Calculated properties

| compound | space group | system | method | result |
|---|---|---|---|---|
| CaMn2As2 | P-3m1 | - | r²SCAN | magnetic moment 0.00 μB per atom |
| half-Heusler YNiBi | - | - | r²SCAN | shear modulus 55 GPa; Young's modulus 136 GPa |
| Fe4AlGe | C2/m | - | r²SCAN+DMFT at 600 K with a fixed double counting | magnetic ions' share of the states at the poorer edge of the gap by DMFT, taken as 0 if there is no gap or a wide band sets it 0.00 % |
| CrVO4-type vanadium(III) phosphate | - | - | r²SCAN+U+rVV10 | formation energy -2.56 eV per atom |
| MnPd₇ intermetallic | Fm3̄m | (100) face | r²SCAN | surface energy 1.76 J/m² |
| YInTe2 | R-3m | - | HSE | calculated least direct gap 1.24 eV |
| antiperovskite Mg₃SbN | - | - | the RPA on formation and cohesion (on r²SCAN's orbitals) | cohesive energy by the RPA 3.11 eV per atom; formation energy by the RPA -0.79 eV per atom |
| RbBiS2 | R-3m | (10-14) surface | r²SCAN+rVV10 | ionization energy 4.56 eV |